DFT (PBEsol) gives a neutral S vacancy in LiAgAl2S4 (I-42m) (40-atom cell, from the pure elements) a formation enthalpy of 3.1 eV.
DFT (r2SCAN) gives neutral V_Na (site 1 of 2) in TlLiNa2Cl6 (No. 146) (40-site supercell) a mean outward displacement of first-shell atoms from the defect site of 0.020 Å and a maximum host-atom displacement Δr_max of 0.093 Å.